Computed values

HSE06 run on C15H14N2OSe (P-1) finished: computed band-gap energy = 2.57 eV
HSE06 run on PaHTe2 (R3m) finished: computed band-gap energy = 1.50 eV
r2SCAN run on TaPt9Sn2 (P4/mmm) finished: computed band-gap energy = 0.00 eV
HSE06 run on KNiRuCl6 (P312) finished: computed band-gap energy = 2.11 eV
HSE06 run on LaCeOs2P2O2 (P4mm) finished: computed band-gap energy = 0.00 eV
HSE06 run on Sr(VO)2(PO4)2·4H2O (Cc) finished: computed band-gap energy = 3.80 eV
HSE06 run on C7H3CdNO4 (P2_1/c) finished: computed band-gap energy = 4.47 eV
HSE06 run on mercury tetraborate (HgB4O7) (Pmn2_1) finished: computed band-gap energy = 3.55 eV